## ScNi6Zn6 [Immm]
DFT (r2SCAN) results
orbital-resolved DOS at E_F for Sc 3d (eV⁻¹ per Sc atom): 0.75
orbital-resolved DOS at E_F for Ni 3d (eV⁻¹ per Ni atom): 0.51
orbital-resolved DOS at E_F for Zn 3d (eV⁻¹ per Zn atom): 0.013